Simulation summary

| Formula | Space group | Functional | Remark | Energy relative to the octahedral (1T) structure [meV/atom] |
|---|---|---|---|---|
| TiS2 | P63/mmc | LDA (VWN) | doubtful: it includes the strain energy of another functional's geometry | 153.2 |